1. GdBiSO₂ (Cm, monoclinic): r2SCAN magnetization M 1.40 Bohr magnetons per atom
2. Li₂HCl (R3̄m, rhombohedral), under biaxial strain of +2% in the (0001) plane: WC direction-averaged hole mass mh (harmonic mean) 0.801 m_0, strain energy per atom 2.617 meV per atom, mean in-plane normal stress in the tension-positive convention 1.565 GPa
3. ZrHfCu (P4/mmm, tetragonal): WC (remark: doubtful: it includes the strain energy of another functional's geometry) E_f -0.13 eV atom⁻¹
4. Cs₂TlBiCl₆ (Fm3̄m, cubic): LDA cell volume per atom 33.7 Å3/atom
5. NbVCo₆ (P6̄m2, hexagonal): HSE06 DOS within ~0.2 eV of EF 0.456 states/eV per atom
6. Sn2Ge3SSe4 (R3m), +2.4% biaxial strain in the (10-10) plane, other dimensions held: HSE06 calculated minimum direct band gap 0.671 eV, strain energy per atom 6.701 meV per atom, mean in-plane normal stress in the tension-positive convention 1.797 GPa
7. Na₅H₄F (R3̄m, rhombohedral), under biaxial strain of +1% in the (0001) plane: mBJ (remark: doubtful) direction-averaged hole mass mh (harmonic mean) 4.945 m_0
8. Cr3AgSe8 (C2/m): TASK DOS within ~0.4 eV of EF 0.366 states/eV per atom, spin polarisation of the electronic states near the Fermi level 44.94 %, maximum local spin moment 3.367 μ_B
9. Ca₂Fe₂Pb₂C (C2/m, monoclinic), under biaxial strain of -1.5% in the (001) plane: PET-OMAD-S (machine-learned potential) cell volume per atom 19.4 Å3/atom
10. Co₂PdSiO₄ (Fmm2, orthorhombic), under biaxial strain of +1.5% in the (001) plane: r2SCAN magnetization M 0.75 Bohr magnetons per atom
11. ZnPb₄Te₂Se₃ (Cm, monoclinic): PET-OMat-S (machine-learned potential) cell volume per atom 31.1 Å3/atom
12. GdAgOS (P4/nmm, tetragonal): r2SCAN direction-averaged hole mass mh (harmonic mean) 0.625 m_0, polycrystalline shear modulus in the Voigt-Reuss-Hill approximation 38.12 GPa, VRH Young's modulus 99.72 GPa, elastic tensor component C11 168.8 GPa, elastic tensor component C12 67.80 GPa, elastic tensor component C13 54.32 GPa
13. HfNbMo₂N₄ (P3m1, trigonal): AM05 DOS within ~0.4 eV of EF 0.481 states/eV per atom
14. CaGe2 (P42/mnm): PET-OMat-S (machine-learned potential) cell volume per atom 32.8 Å3/atom
15. TaNb₂Ni₂Al₇ (Cm, monoclinic), ε = +3% along [010], all other strain components zero: HSE06 calculated bandgap 0.00 eV
16. delafossite cuprous ferrite (R3̄m, rhombohedral): vdW-DF-C09 DOS within ~0.2 eV of EF 0.902 states/eV per atom, Fermi velocity averaged over the Fermi surface 1.719 10⁵ m/s, spin polarisation of the electronic states near the Fermi level -23.11 %, maximum local spin moment 3.705 μ_B; vs measured: ordered moment 4.4 μB (delafosite, for Fe)
17. Ca₄Ti₃O₁₀ (I4/mmm, tetragonal): PBEsol direction-averaged hole mass mh (harmonic mean) 1.257 m_0
18. K₂SI₃Br₃ (Fmm2, orthorhombic): SCAN cell volume per atom 34.7 Å3/atom
19. C4Se6 (P21/c): r2SCAN+D3(BJ) (remark: doubtful: it relaxed to a cell whose proportions differ from the given one's by over 8%) direction-averaged hole mass mh (harmonic mean) 1.881 m_0
20. Zr2S2SeTe (P21/m): optB88-vdW (remark: doubtful: it includes the strain energy of another functional's geometry) E_f -1.46 eV atom⁻¹
21. Ti2Ru7 (Fmmm): r2SCAN+rVV10 DOS within ~0.2 eV of EF 1.204 states/eV per atom
22. C6H9FO4 (P212121), at 6 GPa: rVV10 calculated minimum direct band gap 3.896 eV
23. Y₃TaS₇ (Cmcm, orthorhombic): MACE-MPA-0 (machine-learned potential) E_f -1.61 eV atom⁻¹
24. Ir₄CuZnGa₂ (P4/mmm, tetragonal): r2SCAN E_f -0.30 eV atom⁻¹